First-principles data

transition state 2 of the In(OH)2(H2O)-AsH2 + OH⁻ reaction in aqueous solution (In–As scission, cluster model of InAs), 1 further explicit water, etchant at 1 mol/L, hydrolysis; at this point: H transfer / B3LYP-D4/C-PCM / In–As(leaving group) distance 4.425 Å / imaginary frequency magnitude 1244 1/cm